Task: estimate the HSE06 result for W4S2Te3Se3 [Pm].
Answer: computed band gap 1.18 eV